{"formula": "fluorinated (001) surface of monoclinic HfO2 with a bridging F coverage of 7.6 nm⁻²", "case": "Cl atom (in Cl3Si; bonded to Si, and to Hf of the surface) of reacted SiCl4 (split into Cl3Si (on Hf and O) and Cl (on Hf)), coverage 0.95 per nm²", "xc": "r2SCAN ΔSCF on r2SCAN+rVV10 geometries", "remark": "not checked against measurements; one of several forms of this termination; the surface is metastable, as it has a lower form; other products may be lower", "core-level Cl 2p3/2 binding-energy shift (relative to Cl bonded to Si in gaseous SiCl4) [eV]": -0.90, "initial-state part of the Cl 2p3/2 shift (relative to Cl bonded to Si in gaseous SiCl4) [eV]": 0.43, "final-state (screening) part of the Cl 2p3/2 shift (relative to Cl bonded to Si in gaseous SiCl4) [eV]": -1.33}